Simulation summary

[r2SCAN] YbGa2Al2 (space group I4/mmm): phonon-limited resistivity at 77 K by Ziman's formula in r2SCAN = 3.09 μΩ cm, rise of the phonon-limited resistivity with temperature at 300 K in r2SCAN = 0.36 % per K, ratio of the highest to the lowest resistivity by direction = 1.62, phonon-limited resistivity at 300 K along the best direction = 16.21 μΩ cm